DFT results

DFT (r2SCAN) predicts that Cs2Al[B(OH)4](OH)4 in P-4 has a V/N of 11.9 Å³ per atom.

DFT-PBEsol gives cubic RuPd₃Al₄ in Im-3m a direction-averaged CLTE (PBEsol, full QHA, T = 300 K) of 12.2 ppm/°C and a proportion of the expansion from γ > 0 modes offset by γ < 0 modes at room temperature in PBEsol of 0.0 %.

DFT (r2SCAN) predicts that C14 CaMg₂ has a density ρ of 1.74 g/cm^3, a formation energy with respect to competing phases of -54 meV atom⁻¹, a cohesive energy of 1.97 eV/atom and a density of states at the Fermi energy of 0.57 per eV per atom.

r2SCAN with spin-orbit coupling predicts that Bi2GeI2 in R-3m has a r²SCAN bandgap E_g with SOC of 0.00 eV.

DFT (r2SCAN) gives cubic Th₃HgC in Pm-3m a density ρ of 11.57 g/cm^3, a cohesive energy of 5.47 eV/atom and a density of states at the Fermi energy of 0.674 per eV per atom.

DFT (r2SCAN) gives hexagonal Mo₂Ga₂C in P6₃/mmc a hyperbolic bandwidth of 0.26 eV, a CIELAB chroma of 2, a CIELAB lightness of 78, an a* of 0.00, a b* value of 1 and a lowest principal plasma energy of 1.38 eV.

hybrid DFT (HSE06) gives orthorhombic BaAg₂SnTe₄ in I222 a calculated energy band gap of 0.00 eV.

r2SCAN, for the best-conducting or the mean polarisation gives ThSi2 in I41/amd a lowest plasmon energy (best-conducting or mean polarization) of 15.59 eV.

DFT (r2SCAN) predicts that orthorhombic ScB₂C₂ in Pbcn has an enthalpy of formation of -0.45 eV/atom.

Boltzmann equation in PBEsol gives wolframite-type scandium tantalate in P2/c (temperature: 300) an average lattice thermal conductivity at room temperature from the Boltzmann transport equation (PBEsol) of 8.54 W/m-K, a lattice thermal conductivity along the least conductive direction at room temperature (BTE, PBEsol) of 6.31 W/m-K, a ratio of κ_ph in the most conductive direction to that in the least conductive (300 K, Boltzmann equation, PBEsol) of 1.71, a mean relative phonon linewidth at room temperature (BTE, PBEsol) of 1.7 % and a κ_C/(κ_P + κ_C) at room temperature (PBEsol phonon BTE) of 5 %.

DFT (r2SCAN) predicts that orthorhombic RhBeB in Pmn2₁ has a V/N of 9.8 Å³ per atom.

DFT (r2SCAN) predicts that tetragonal LuZnF₅ in I-4 has a net magnetization of 0.00 μ_B/atom.

the Bethe-Salpeter equation (on r2SCAN's bands) gives Ge2SiO4(BO3) in P1 (gap: G0W0) a BSE binding energy of the lowest singlet exciton of 2.299 eV, an E(first bright exciton) − E(S_1) of 0.000 meV, an energy difference ΔE between the first non-dark singlet state and the lowest singlet state of 0.000 meV, a total oscillator strength of the lowest bright exciton of 0.41 per nm³, an oscillator strength of the first bright exciton along its strongest polarization direction of 1.2 per nm³ and a singlet–triplet energy gap ΔE_ST of 1507.4 meV.

r2SCAN+rVV10 gives Cs2NaInF6 in Fm-3m a net magnetization of 0.00 μ_B/atom.

DFT (r2SCAN) predicts that Sr2AgPI2 in P63/mmc has a density ρ of 4.59 g/cm^3, a formation energy with respect to competing phases of 30 meV atom⁻¹ and a cohesive energy of 3.46 eV/atom.

r2SCAN+rVV10 predicts that monoclinic K₃BAs₂ in C2/c has an enthalpy of formation of -0.47 eV/atom.